crystal, case, functional, remark, ETS − E(gas-phase reactant) [eV]
the reaction NH3* → NH2* + H* on Ru(10-15) precovered with 5.9 C2H5 per nm², 1.35 nm² cell, optB88-vdW//rev-vdW-DF2, "the same calculation in rev-vdW-DF2 missed its lab check on clean surfaces' barriers; the layer has a lower arrangement that the search missed; the layer rearranges into a higher form than its reference, and a lower one may exist; the search may have missed a lower arrangement of the layer; any barrier to entering the layer is left out", 0.20
elementary step Al(CH₃)Br₂* + * → AlBr₂* + CH₃* on Mo(321), -, rev-vdW-DF2, "this method missed its lab check; only an estimate, as no saddle converged; a reactant or product has no intact minimum", -1.88